Simulation summary

Ag2GaCrF8 in Cmmm by r2SCAN+U => m(Cr) 2.38 μB
GaY4Sb in C2/c by DFT (r2SCAN) => m(Ga) -0.05 μB, m(Sb) -0.05 μB
Ru2PaBa3O9 in P-3m1 by DFT (r2SCAN) => m(Ru) 0.88 μB
Mn2NiTl2O6 in R-3 by r2SCAN+U+rVV10 => m(Ni) -1.62 μB, m(Mn) 2.67 μB, m(O) -0.08 μB